Calculated properties

Crystal, Symmetry, Method, Valence spin splitting [meV], Valence spin splitting coefficient α [eV Å], Conduction spin splitting [meV], Conduction spin splitting coefficient α [eV Å]
C8H4Br3N, P2_1/c, r2SCAN+SOC, 0.00, 0.00, 0.00, 0.00